TaW2Pt (P4/nmm), (001) surface; RPBE; ΔE_ads of undissociated H2O at the RPBE level -0.18 eV
Al2ZnZr (P4/mmm), (111) surface plane; RPBE; ΔE_ads of undissociated H2O at the RPBE level -0.43 eV
CoRu3 (P63/mmc), (0001) surface; RPBE; ΔE_ads of undissociated H2O at the RPBE level -0.17 eV
Pt7Ni (Fm-3m), (111) surface plane; RPBE; ΔE_ads of undissociated H2O at the RPBE level -0.25 eV
Rh2ReMoTi2C3 (P63mc), (0001) surface plane; RPBE; ΔE_ads of undissociated H2O at the RPBE level -0.17 eV
Ga3FeZn8O9N3 (P1), (010) surface plane; RPBE; ΔE_ads of undissociated H2O at the RPBE level -0.54 eV